First-principles data

DFT-HSE06 run on m-hafnium oxide, N-vacancy pair (NO–VO), charge-state-specific ground-state geometry (remark: not checked against measurements) finished: trace of the relaxation volume tensor for q = -1, E_F at the VBM = 0.9 Å3, defect relaxation volume in charge state -1 at E_F = E_CBM = 0.8 Å3, sensitivity of the defect formation energy to biaxial tensile strain in the (001) plane, charge state -1, electron chemical potential at the VBM = -42 meV/%, formation energy strain slope, uniaxial tension ∥ [100], q = -1, E_F − E_VBM = 0 = -53 meV/%
DFT-HSE06 run on β-silicon carbide, N interstitial defect (N(i)), charge-state-specific ground-state geometry (remark: not checked against measurements) finished: relaxation volume in charge state 0 = 11.4 Å3, lower bound over defect orientations of the formation energy change per unit tensile biaxial strain in the (001) plane, defect charge 0 = -316 meV/%, maximum dE_f/dε over defect orientations for biaxial tensile strain in the (001) plane, charge state 0 = -23 meV/%, strain derivative of the defect formation energy for uniaxial stress along [110] (tensile strain positive), charge state 0, minimum over defect orientations = -167 meV/%, maximum ∂E_form/∂ε over orientations, uniaxial tension along [110] with lateral relaxation, charge state 0 = 4 meV/%